DFT results

Within DFT-r2SCAN, trigonal HfOSn in P3m1 is found to have a calculated band gap of 0.0 eV.
tetragonal InMg2NbRh4 in P4/mmm was studied in DFT-PBEsol, where its lowest ω_opt(Γ) (< 0 if imaginary) equals 126.1 cm^-1, its ab-plane electron-phonon resistivity at 300 K equals 16.04 μΩ-cm, its phonon-limited resistivity along the c axis at 300 K equals 9.864 μΩ-cm, its electron-phonon coupling constant λ equals 0.125 and its electron mean free path at 300 K equals 22.16 nm.
orthorhombic Br3Cl3Cs2InNa in Fmm2 was studied in MACE-MPA-0 (machine-learned potential) (remark: doubtful: the cell and its end members may not have kept one structure), where its alloy formation enthalpy from the Fm-3m parent compounds Cs2NaInCl6 and Cs2NaInBr6 equals 5.784 meV/atom.
Within DFT-HSE06, Mg2LaAs2 in P-3m1 is found to have an average DOS within approximately ±0.2 eV of the Fermi level of 0.300 states/eV per atom, an isotropic shear modulus μ (Hill approximation) of 41.24 GPa, a Hill-averaged Young's modulus of 102.4 GPa, a C11 of 115.0 GPa, a C12 of 40.71 GPa and a C13 of 43.35 GPa.